Crystal  Symmetry  System  Functional  Result
m-hafnia  -  Hf-site vanadium, charge 0, spin 1/2, about C1 symmetry, nucleus: Hf with 7 O at 2.04 to 2.24 Å, 3.39 Å from the atom with the most spin  DFT-HSE06  net spin on the atom (in its Voronoi cell) 0.003 electrons; net d spin on the atom (in its PAW sphere) 0.002 electrons
4H-silicon carbide  P63mc  Si-site vanadium complexed with a C-on-Si antisite defect, 4H polytype, charge -1, spin 1, on the quasi-cubic site of Si and the quasi-cubic site of Si, about C1 symmetry, nucleus: Si with 4 C at 1.85 to 1.91 Å, 3.06 Å from the atom with the most spin  PBEsol on HSE06 geometries  net spin on the atom (in its Voronoi cell) 0.013 electrons